* a-In2O3, O atom (of a hydroxyl; neighbours In at 2.16 Å (which has 6 O), In at 2.19 Å (5 O), In at 2.63 Å (6 O); H at 0.978 Å; 0.98 Å from the defect) at two interstitial H from a split H2 (charge 0; as one H on metal and a hydroxyl; the metals nearest to either H are In at 1.9 Å, In at 2.1 Å, In at 2.6 Å, In at 2.6 Å and In at 3.1 Å): DFT-r2SCAN (remark: not checked against measurements; a learned potential made the glass; includes a lasting rearrangement of the glass; with the core hole its sign may differ) initial-state contribution to the O 1s binding energy shift from the average over O atoms in the defect-free film 0.67 eV, initial-state O 1s core-level binding energy shift relative to the same atom in the defect-free structure 0.81 eV
* a-InGaZnO (In:Ga:Zn = 3:1:2), O atom (bonded to 2 In and 2 Ga; to 2 In and 1 Ga without the defect; 2.42 Å from the defect) at an O vacancy with one H 2.0 Å away (charge -1; as H on metal; the missing O was bonded to 3 In; the metals nearest to the vacant site are In at 1.7 Å, In at 1.7 Å, In at 2.2 Å, Ga at 3.6 Å and Ga at 3.6 Å): DFT-r2SCAN (remark: not checked against measurements; a learned potential made the glass; metals trap two of the electrons, and in HSE06 such forms are almost never as stable as charge +1; without the cell's charged background, about 0.2 eV higher per unit of positive charge; with the core hole its sign may differ) initial-state contribution to the O 1s binding energy shift from the average over O atoms in the defect-free film -0.09 eV, initial-state O 1s core-level binding energy shift relative to the same atom in the defect-free structure -0.14 eV
* gallium zinc oxide (amorphous, 1 Ga per 1 Zn), O atom (neighbours Ga at 1.83 Å (which has 4 O), Zn at 1.97 Å (4 O), Zn at 2.07 Å (4 O), Zn at 2.31 Å (4 O)), quenched sample no. 3, free of defects: DFT-r2SCAN (remark: not checked against measurements; a learned potential made the glass) initial-state contribution to the O 1s binding energy shift from the average over O atoms in the defect-free film -0.08 eV
* a-InGaZnO (In:Ga:Zn = 1:4:1), O atom (bonded to 1 In, 2 Ga and 1 Zn; 3.36 Å from the defect) at interstitial H (charge -1; as H on metal; nearest metals Ga at 1.8 Å, In at 1.9 Å, Ga at 2.8 Å, Ga at 3.0 Å and Zn at 3.2 Å): DFT-r2SCAN (remark: not checked against measurements; a learned potential made the glass; usually not the lowest form at this charge; without the cell's charged background, about 0.2 eV higher per unit of positive charge; with the core hole its sign may differ) initial-state contribution to the O 1s binding energy shift from the average over O atoms in the defect-free film 0.36 eV, initial-state O 1s core-level binding energy shift relative to the same atom in the defect-free structure -0.49 eV
* gallium zinc oxide (amorphous, 5 Ga per 1 Zn), O atom (bonded to 2 Ga and 1 Zn; 3.30 Å from the defect) at an O vacancy (charge 0; the missing O was bonded to 3 Ga and 1 Zn; nearest metals Ga at 1.6 Å, Ga at 1.8 Å, Ga at 2.1 Å, Zn at 2.7 Å and Ga at 3.5 Å): DFT-r2SCAN (remark: not checked against measurements; a learned potential made the glass; with the core hole its sign may differ) initial-state contribution to the O 1s binding energy shift from the average over O atoms in the defect-free film -0.39 eV, initial-state O 1s core-level binding energy shift relative to the same atom in the defect-free structure -0.26 eV
* indium zinc oxide (amorphous, 1 In per 2 Zn), O atom (of a hydroxyl; neighbours Zn at 2.07 Å (which has 4 O), In at 2.17 Å (5 O), Zn at 2.21 Å (4 O); H at 0.974 Å; 0.97 Å from the defect) at an O vacancy holding two H (charge +2; as one H on metal and a hydroxyl; the missing O was bonded to 2 In and 2 Zn; nearest metals In at 2.1 Å, Zn at 2.1 Å, Zn at 2.4 Å, In at 2.8 Å and Zn at 3.0 Å): DFT-r2SCAN (remark: not checked against measurements; a learned potential made the glass; without the cell's charged background, about 0.2 eV higher per unit of positive charge; with the core hole its sign may differ) initial-state contribution to the O 1s binding energy shift from the average over O atoms in the defect-free film 1.05 eV, initial-state O 1s core-level binding energy shift relative to the same atom in the defect-free structure 1.50 eV
* a-InGaZnO (In:Ga:Zn = 2:1:3), O atom (bonded to 1 In, 1 Ga and 1 Zn; 2.87 Å from the defect) at an O vacancy holding one H (charge +1; as H on metal; the missing O was bonded to 1 Ga and 2 Zn; nearest metals Ga at 1.8 Å, Zn at 1.9 Å, Zn at 2.1 Å, Zn at 2.9 Å and Ga at 3.3 Å): DFT-r2SCAN (remark: not checked against measurements; a learned potential made the glass; without the cell's charged background, about 0.2 eV higher per unit of positive charge; with the core hole its sign may differ) initial-state contribution to the O 1s binding energy shift from the average over O atoms in the defect-free film 0.01 eV, initial-state O 1s core-level binding energy shift relative to the same atom in the defect-free structure 0.30 eV
* a-InGaZnO (In:Ga:Zn = 5:1:3), O atom (bonded to 3 In and 1 Zn; 3.32 Å from the defect) at an O vacancy (charge 0; the missing O was bonded to 2 In and 2 Zn; nearest metals Zn at 1.5 Å, In at 1.9 Å, In at 2.0 Å, Zn at 2.9 Å and Zn at 3.5 Å): DFT-r2SCAN (remark: not checked against measurements; a learned potential made the glass; the structure isn't a minimum in HSE06; with the core hole its sign may differ) initial-state contribution to the O 1s binding energy shift from the average over O atoms in the defect-free film 0.30 eV, initial-state O 1s core-level binding energy shift relative to the same atom in the defect-free structure -0.07 eV
* amorphous In-Ga-Zn oxide (In:Ga:Zn = 2:3:1), O atom (of a hydroxyl; neighbours Ga at 1.83 Å (which has 4 O), In at 2.15 Å (6 O); H at 1.043 Å; 1.04 Å from the defect) at interstitial H (charge -1; as a hydroxyl; nearest metals Ga at 2.4 Å, Ga at 2.5 Å, In at 2.6 Å, Ga at 2.8 Å and In at 3.2 Å): DFT-r2SCAN (remark: not checked against measurements; a learned potential made the glass; the structure isn't a minimum in HSE06; metals trap two of the electrons, and in HSE06 such forms are almost never as stable as charge +1; without the cell's charged background, about 0.2 eV higher per unit of positive charge; with the core hole its sign may differ) initial-state contribution to the O 1s binding energy shift from the average over O atoms in the defect-free film 0.09 eV, initial-state O 1s core-level binding energy shift relative to the same atom in the defect-free structure 1.19 eV
* indium zinc oxide (amorphous, 2 In per 1 Zn), O atom (neighbours In at 2.10 Å (which has 5 O), In at 2.11 Å (5 O), In at 2.14 Å (5 O); 2.44 Å from the defect) at an O vacancy holding two H (charge 0; as two H on metals; the missing O was bonded to 4 In; nearest metals In at 2.1 Å, In at 2.3 Å, In at 2.4 Å, In at 2.8 Å and Zn at 3.7 Å): DFT-r2SCAN (remark: not checked against measurements; a learned potential made the glass; with the core hole its sign may differ) initial-state contribution to the O 1s binding energy shift from the average over O atoms in the defect-free film -0.24 eV, initial-state O 1s core-level binding energy shift relative to the same atom in the defect-free structure -0.41 eV
* gallium zinc oxide (amorphous, 1 Ga per 5 Zn), O atom (bonded to 1 Ga and 2 Zn; 3.77 Å from the defect) at an O vacancy holding one H (charge -1; as H on metal; the missing O was bonded to 1 Ga and 3 Zn; nearest metals Ga at 1.6 Å, Zn at 1.8 Å, Zn at 2.1 Å, Zn at 2.7 Å and Ga at 3.2 Å): DFT-r2SCAN (remark: not checked against measurements; a learned potential made the glass; metals trap two of the electrons, and in HSE06 such forms are almost never as stable as charge +1; without the cell's charged background, about 0.2 eV higher per unit of positive charge; with the core hole its sign may differ) initial-state contribution to the O 1s binding energy shift from the average over O atoms in the defect-free film -0.05 eV, initial-state O 1s core-level binding energy shift relative to the same atom in the defect-free structure 0.11 eV
* a-InGaZnO (In:Ga:Zn = 3:2:1), O atom (bonded to 2 In and 2 Zn; to 3 In and 2 Zn without the defect; 3.05 Å from the defect) at an O vacancy (charge +2; the missing O was bonded to 3 In and 1 Zn; nearest metals In at 2.3 Å, In at 2.3 Å, Zn at 2.5 Å, In at 2.5 Å and Ga at 3.4 Å): DFT-r2SCAN (remark: not checked against measurements; a learned potential made the glass; includes a lasting rearrangement of the glass; without the cell's charged background, about 0.2 eV higher per unit of positive charge; with the core hole its sign may differ) initial-state contribution to the O 1s binding energy shift from the average over O atoms in the defect-free film -0.66 eV, initial-state O 1s core-level binding energy shift relative to the same atom in the defect-free structure -0.23 eV
* indium gallium oxide (amorphous, 2 In per 1 Ga), O atom (bonded to 3 In and 1 Ga; 3.73 Å from the defect) at an O vacancy holding one H (charge +1; as H on metal; the missing O was bonded to 2 In and 1 Ga; nearest metals Ga at 1.9 Å, In at 2.1 Å, In at 2.4 Å, Ga at 3.0 Å and In at 3.1 Å): DFT-r2SCAN (remark: not checked against measurements; a learned potential made the glass; without the cell's charged background, about 0.2 eV higher per unit of positive charge; with the core hole its sign may differ) initial-state contribution to the O 1s binding energy shift from the average over O atoms in the defect-free film 0.05 eV, initial-state O 1s core-level binding energy shift relative to the same atom in the defect-free structure 0.08 eV
* a-Ga2O3, O atom (bonded to 3 Ga; 2.96 Å from the defect) at an O vacancy (charge +2; the missing O was bonded to 3 Ga; nearest metals Ga at 1.4 Å, Ga at 2.0 Å, Ga at 2.3 Å, Ga at 2.7 Å and Ga at 3.3 Å): DFT-r2SCAN (remark: not checked against measurements; a learned potential made the glass; without the cell's charged background, about 0.2 eV higher per unit of positive charge; with the core hole its sign may differ) initial-state contribution to the O 1s binding energy shift from the average over O atoms in the defect-free film -0.54 eV, initial-state O 1s core-level binding energy shift relative to the same atom in the defect-free structure -0.40 eV
* a-InGaZnO (In:Ga:Zn = 1:1:2), O atom (bonded to 1 In, 1 Ga and 1 Zn; 3.45 Å from the defect) at interstitial H (charge -1; as a hydroxyl; nearest metals Ga at 2.3 Å, Zn at 2.5 Å, Ga at 2.5 Å, Ga at 2.8 Å and Zn at 3.0 Å): DFT-r2SCAN (remark: not checked against measurements; a learned potential made the glass; metals trap two of the electrons, and in HSE06 such forms are almost never as stable as charge +1; includes a lasting rearrangement of the glass; without the cell's charged background, about 0.2 eV higher per unit of positive charge; with the core hole its sign may differ) initial-state contribution to the O 1s binding energy shift from the average over O atoms in the defect-free film 0.00 eV, initial-state O 1s core-level binding energy shift relative to the same atom in the defect-free structure -0.09 eV
* a-InGaZnO (In:Ga:Zn = 1:3:6), O atom (bonded to 1 Ga and 2 Zn; 2.80 Å from the defect) at interstitial H (charge -1; as H on metal; nearest metals Zn at 1.7 Å, Zn at 1.8 Å, Zn at 1.9 Å, Zn at 2.4 Å and Ga at 3.1 Å): DFT-r2SCAN (remark: not checked against measurements; a learned potential made the glass; usually not the lowest form at this charge; includes a lasting rearrangement of the glass; without the cell's charged background, about 0.2 eV higher per unit of positive charge; with the core hole its sign may differ) initial-state contribution to the O 1s binding energy shift from the average over O atoms in the defect-free film 0.20 eV, initial-state O 1s core-level binding energy shift relative to the same atom in the defect-free structure 0.05 eV